Eu2ThH8 (space group Immm) was studied in DFT-r2SCAN, where its E_hull equals 0.0 meV per atom, its cohesive energy per atom equals 3.29 eV/atom, its mass density equals 7.25 g/cc and its formation energy with SOC equals -0.653 eV/atom. Within r²SCAN+U shifted to the HSE06 gap, CoK₂Br₂F₂ (space group C2/m, #12) is found to have a refractive index extrapolated to infinite wavelength of 1.65, a high-frequency dielectric constant of 2.72, a 589 nm refractive index of 1.67, an optical birefringence (λ → ∞) of 0.084, a birefringence (λ = 589 nm) of 0.095 and an Abbe value of 41.